When cubic rubidium hexafluorotitanate is calculated with G₀W₀@r2SCAN (with r2SCAN's spin-orbit coupling added), the calculated least direct gap by G0W0 with spin-orbit coupling is 9.73 eV and the calculated excess of the least direct gap over the band gap by G0W0 with spin-orbit coupling is 0.02 eV.
We ran G₀W₀@r2SCAN (with r2SCAN's spin-orbit coupling added) on mercury(II) molybdate (C2/c) and found that its calculated least direct gap by G0W0 with spin-orbit coupling is 4.17 eV and its calculated excess of the least direct gap over the band gap by G0W0 with spin-orbit coupling is 0.23 eV.
When Ca₂ZnN₂ (I4/mmm) is calculated with G₀W₀@r2SCAN (with r2SCAN's spin-orbit coupling added), the calculated least direct gap by G0W0 with spin-orbit coupling is 2.28 eV and the calculated excess of the least direct gap over the band gap by G0W0 with spin-orbit coupling is 0.41 eV.
We ran G₀W₀@r2SCAN (with r2SCAN's spin-orbit coupling added) on NbVO₅ (P4) and found that its calculated least direct gap by G0W0 with spin-orbit coupling is 3.54 eV and its calculated excess of the least direct gap over the band gap by G0W0 with spin-orbit coupling is 0.00 eV.
We ran G₀W₀@r2SCAN (with r2SCAN's spin-orbit coupling added) on MgIn₂SnP₄ (I4̄) and found that its calculated least direct gap by G0W0 with spin-orbit coupling is 1.70 eV and its calculated excess of the least direct gap over the band gap by G0W0 with spin-orbit coupling is 0.00 eV.
We ran G₀W₀@r2SCAN (with r2SCAN's spin-orbit coupling added) on tellurium dioxide (P4₁2₁2) and found that its calculated least direct gap by G0W0 with spin-orbit coupling is 5.36 eV and its calculated excess of the least direct gap over the band gap by G0W0 with spin-orbit coupling is 0.19 eV.
We ran G₀W₀@r2SCAN (with r2SCAN's spin-orbit coupling added) on Cs₂AsF₅ (I4mm) and found that its calculated least direct gap by G0W0 with spin-orbit coupling is 8.29 eV and its calculated excess of the least direct gap over the band gap by G0W0 with spin-orbit coupling is 0.00 eV.
We ran G₀W₀@r2SCAN (with r2SCAN's spin-orbit coupling added) on PtSnS (R3) and found that its calculated least direct gap by G0W0 with spin-orbit coupling is 1.57 eV and its calculated excess of the least direct gap over the band gap by G0W0 with spin-orbit coupling is 0.32 eV.
When Cd5Te4Cl2 (P42/nmc) is calculated with G₀W₀@r2SCAN (with r2SCAN's spin-orbit coupling added), the calculated least direct gap by G0W0 with spin-orbit coupling is 1.85 eV and the calculated excess of the least direct gap over the band gap by G0W0 with spin-orbit coupling is 0.00 eV.
We ran G₀W₀@r2SCAN (with r2SCAN's spin-orbit coupling added) on Ca₃Zn₂As₂H₄ (R3̄m) and found that its calculated least direct gap by G0W0 with spin-orbit coupling is 2.09 eV and its calculated excess of the least direct gap over the band gap by G0W0 with spin-orbit coupling is 0.54 eV.
When CsLiI₂ (Cmc2₁) is calculated with G₀W₀@r2SCAN (with r2SCAN's spin-orbit coupling added), the calculated least direct gap by G0W0 with spin-orbit coupling is 6.14 eV and the calculated excess of the least direct gap over the band gap by G0W0 with spin-orbit coupling is 0.00 eV.
When CsGeH₃ (Cm) is calculated with G₀W₀@r2SCAN (with r2SCAN's spin-orbit coupling added), the calculated least direct gap by G0W0 with spin-orbit coupling is 4.99 eV and the calculated excess of the least direct gap over the band gap by G0W0 with spin-orbit coupling is 0.11 eV.
When alpha-cadmium diphosphide is calculated with G₀W₀@r2SCAN (with r2SCAN's spin-orbit coupling added), the calculated least direct gap by G0W0 with spin-orbit coupling is 2.48 eV and the calculated excess of the least direct gap over the band gap by G0W0 with spin-orbit coupling is 0.33 eV.
We ran G₀W₀@r2SCAN (with r2SCAN's spin-orbit coupling added) on calcium chloride iodide (P2₁3) and found that its calculated least direct gap by G0W0 with spin-orbit coupling is 6.51 eV and its calculated excess of the least direct gap over the band gap by G0W0 with spin-orbit coupling is 0.00 eV.
When lithium tetrahydridogallate (I4̄) is calculated with G₀W₀@r2SCAN (with r2SCAN's spin-orbit coupling added), the calculated least direct gap by G0W0 with spin-orbit coupling is 8.65 eV and the calculated excess of the least direct gap over the band gap by G0W0 with spin-orbit coupling is 0.98 eV.
When HgAs2O6 (P-31m) is calculated with G₀W₀@r2SCAN (with r2SCAN's spin-orbit coupling added), the calculated least direct gap by G0W0 with spin-orbit coupling is 3.85 eV and the calculated excess of the least direct gap over the band gap by G0W0 with spin-orbit coupling is 0.79 eV.